Simulation summary

crystal & symmetry & theory & remark & result \\
\hline
Be12 Cu8 Sc4 Zn3 Zr2 & C2/m & DFT-r2SCAN & - & formation energy ΔEcp relative to the most competing phases 28 meV/atom; density of states at the Fermi energy 0.34 per eV per atom \\
Ba1 Ca1 H1 Lu1 O3 & Pnma & DFT-r2SCAN & - & formation energy ΔEcp relative to the most competing phases 57 meV/atom \\
Cd1 Hg8 Pb1 Rb4 S16 Tl2 & F222 & r2SCAN+rVV10 & - & formation energy ΔEcp relative to the most competing phases 42 meV/atom \\
As2 Ca1 Hg1 Sn2 & P-3m1 & r2SCAN+rVV10 & with spin-orbit coupling & formation energy ΔEcp relative to the most competing phases 41 meV/atom \\
P2 Si3 Tl1 & C2/m & r2SCAN+rVV10 & with spin-orbit coupling & formation energy ΔEcp relative to the most competing phases 48 meV/atom \\
Ba4 O8 Te1 V2 & Cc & DFT-r2SCAN & - & formation energy ΔEcp relative to the most competing phases 47 meV/atom \\
MgRu8Ga23 & C2/m & DFT-r2SCAN & - & formation energy ΔEcp relative to the most competing phases 20 meV/atom \\
MoB2O6 & P-1 & DFT-r2SCAN & - & formation energy ΔEcp relative to the most competing phases 37 meV/atom \\